First-principles data

r2SCAN meta-GGA gives molybdenum borocarbide (Mo2BC) in Cmcm a bulk modulus B0 of 333 GPa.
r²SCAN+rVV10 gives Cu2CdSiTe4 in Pmn21 a formation energy from the elements of -0.20 eV per atom.
r2SCAN meta-GGA predicts that gadolinium ditelluride (GdTe2) in P4/nmm has a volume of 29.8 Å3/atom.
the study of a defect (r²SCAN, against HSE06's band edges) predicts that the F_i defect in Ag3SbS4 in Pmn21 has an E_form (mid-gap Fermi level, growth conditions favoring the defect) of 0.89 eV and a midgap interstitial formation energy E_form relative to the elemental phase of -2.15 eV.
r²SCAN+rVV10 predicts that the (110) surface of Ag2HgSnTeSe3 in Cm has a surface energy γ of 0.36 J/m2.
r2SCAN meta-GGA gives Ca6Pt2N in C2/m a net spin moment of 0.00 μB/atom.
r2SCAN meta-GGA gives Y2GaGe in P21/m a density of 5.72 g/cm3, an energy relative to competing phases of 0 meV/atom, an E_coh per atom of 4.65 eV per atom and a total DOS at the Fermi energy of 0.54 per eV per atom.
r2SCAN meta-GGA gives a (0 1 0) slab of HfTiZnN in Cmcm a surface energy γ of 1.73 J/m2.